Compound, Space group, Case, Theory, Result
Pt4Co3NiGa4, P-1, -, HSE, net magnetic moment μ 0.47 μB/atom
Pb3CdSnS5, R3m, "(11-20) surface plane, 8.2-Å-thick slab", GGA-PBEsol, calculated minimum direct band gap 1.321 eV